First-principles data

PBEsol ΔSCF on r2SCAN+rVV10 geometries run on amorphous HfO2 bearing 6.7 OH groups per square nanometer, Se atom (bonded to 2 H, and to Hf of the surface) of intact adsorbed H2Se, adsorbate coverage of 0.84 per nm² (remark: not checked against measurements; one small patch, and a learned potential made the glass) finished: XPS chemical shift of Se 3d5/2 vs. Se bonded to 2 H in H2Se(g) = -1.59 eV
r2SCAN ΔSCF on r2SCAN+rVV10 geometries run on Mo(110) (clean surface), Se atom (bonded to 2 H, and to 2 Mo of the surface) of intact adsorbed H2Se, adsorbate coverage of 0.89 per nm² (remark: not checked against measurements; at best metastable, as a reacted form is lower) finished: XPS chemical shift of Se 3d5/2 vs. Se bonded to 2 H in H2Se(g) (adsorbate-free surface work function added) = -1.60 eV, Se 3d5/2 binding-energy shift excluding final-state relaxation, with the pre-adsorption surface work function added (reference: Se bonded to 2 H in gas-phase H2Se) = 2.18 eV, final-state (FS) term of the Se 3d5/2 CLS (ref. Se bound to 2 H in H2Se gas, adsorbate-free surface WF added) = -3.78 eV